DFT results

Q: What does AM05 give for the P(C) defect in HfZr2CN2 (I4/mmm) (site fraction 1/5) (remark: doubtful: it includes the strain energy of another functional's geometry)?
A: The substitution energy E_sub is 1.3 eV.